crystal & space group & system & theory & remark & result \\
\hline
Cs2LiCrBr6 & P-3m1 & (11-20) slab, thickness t = 11.2 Å & SevenNet-0 (machine-learned potential) & - & surface energy 0.09 J/m2 \\
TiMo2Si2C5 & P3m1 & neutral V_C defect (site 2 of 5), 40-atom host supercell & DFT-HSE06 & - & density of states within about 0.4 eV of the Fermi level 0.348 states/eV per atom \\
BaZn3P3 & Pm-3n & In_Zn defect, 1 out of 12 & DFT-r2SCAN & - & mean distance from the doped site to its 4 nearest neighbours 2.525 Å; change in volume per atom 2.917 % \\
Cs3VO2S2 & Imm2 & (100) slab, thickness t = 13.0 Å & DFT-PBEsol & - & electron affinity 2.02 eV \\
RaPo3 & P4/mbm & (100) slab, thickness t = 12.3 Å & DFT-HSE06 & - & mean distance to the nearest neighbour 3.305 Å; distance between the film's outermost nuclei 11.88 Å; shortest distance between two atoms 3.135 Å \\
PtAg8 & I4/mmm & Li_Ag defect (next to 10 Ag and 2 Pt), 1 out of 24 & BEEF-vdW & - & density of states within about 0.4 eV of the Fermi level 0.232 states/eV per atom \\
MnIr3Al2 & P-3m1 & Ge_Al defect, 1 out of 12 & r2SCAN+rVV10 & - & substitution energy 1.67 eV \\
Sc6As2PSb3 & C2/m & - & DFT-HSE06 & - & formation energy -1.37 eV/atom \\
Ti8C3P2N3 & P-3m1 & As_P defect, 12.5% As substitution & DFT-r2SCAN & - & lattice constant a 3.096 Å; lattice constant c 21.33 Å; mean distance from the doped site to its 6 nearest neighbours 2.540 Å; change in volume per atom 0.365 % \\
HfTi2Al2 & - & (100) film, thickness: approx. 7 Å, indexing: ordered cell & DFT-r2SCAN & - & work function 3.92 eV \\
D022 NbAl3 & I4/mmm & Pt_Nb defect, 1 out of 9 & DFT-r2SCAN & - & lattice constant a 3.849 Å; lattice constant c 8.461 Å; mean distance from the doped site to its 12 nearest neighbours 2.801 Å; change in volume per atom -0.280 % \\
Hf3CuC & Cmcm & - & DFT-PBEsol & - & lowest optical phonon at the zone centre (negative if imaginary) 71.34 cm⁻¹ \\
MgAu4CuAl2 & R-3m & (10-10) slab, thickness t = 5.1 Å & DFT-PBEsol & doubtful: the cells may differ in a second way, such as a distortion that only some of them made, so their differences needn't come from the stated change & density of states within about 0.2 eV of the Fermi level 0.340 states/eV per atom \\
TiCoAl4 & Amm2 & - & DFT-r2SCAN & - & lattice constant a 3.824 Å; lattice constant b 3.925 Å; lattice constant c 11.40 Å; density 4.167 g/cm³; mean distance to the nearest neighbour 2.543 Å; shortest distance between two atoms 2.438 Å \\
Ti4Ru5Si & P4/mmm & - & DFT-PBEsol & - & density of states within about 0.4 eV of the Fermi level 0.254 states/eV per atom \\
NbTi5C6 & C2/m & (010) slab, thickness t = 13.8 Å & DFT-r2SCAN & - & mean distance to the nearest neighbour 2.116 Å; distance between the film's outermost nuclei 12.28 Å; shortest distance between two atoms 2.033 Å \\
W2MoGe2Si4 & I4mm & (110) slab, thickness t = 6.9 Å & DFT-HSE06 & - & work function 4.30 eV \\
Ti4Cu3Al & P4mm & neutral Ti vacancy (site 4 of 4), 32-atom cell & r2SCAN+D3(BJ)-ATM & - & density of states within about 0.4 eV of the Fermi level 0.579 states/eV per atom \\
Sc5Pd4Zn & P4/mmm & (101) surface, 9.6 Å film & r2SCAN+rVV10 & - & surface energy 1.95 J/m2 \\
IrCo5 & Cm & (010) surface, 7.6 Å film & DFT-PBEsol & - & surface energy 3.01 J/m2 \\
MoPtNi2 & I4/mmm & (100) slab, thickness t = 5.6 Å & DFT-r2SCAN & - & surface energy 2.63 J/m2 \\
La3Pt3Bi4 & I-43d & Hf_La defect, 8.33% Hf substitution & DFT-PBEsol & - & lattice constant a 10.06 Å; mean distance from the doped site to its 12 nearest neighbours 3.239 Å; change in volume per atom -1.165 % \\
Zn2Ti3O8 & C2/m & neutral Li_i defect, 26-atom host supercell & B3PW91 & - & calculated gap between filled and empty levels 0.000 eV \\
LaRhGa4Si2 & P4/mmm & - & DFT (LDA) & - & volume 17.6 Å³/atom \\